First-principles data

According to r²SCAN, an excess oxygen atom in a-Ni50Ta50 (in one cell, at the highest saddle of the easiest endless path, with nearby atoms Ni 1.94, Ta 1.98, Ta 2.00 Å away) (remark: a learned potential made the glass) has an O imaginary frequency, lowest of 3 modes, frozen-host approximation of 264 1/cm, a second-highest of the three vibrational frequencies of O in the frozen host of 305 1/cm and a highest of the three O vibrational frequencies with host atoms fixed of 686 1/cm.